Task: estimate the DFT-HSE06 result for the point defect Tc_Al in wurtzite AlN (charge +2, spin 1, about C3v symmetry, nucleus: Tc with 4 N at 1.89 to 1.94 Å, part of the defect and with the most spin) (remark: transition-metal guests' couplings missed their lab check; the orbital term is left out, and may be large).
Answer: principal ⁹⁹Tc hyperfine value (smallest in size) -219 MHz, principal ⁹⁹Tc hyperfine value (middle in size) -296 MHz, principal ⁹⁹Tc hyperfine value (largest in size) -296 MHz and core-polarization part of the isotropic ⁹⁹Tc hyperfine coupling -73.0 MHz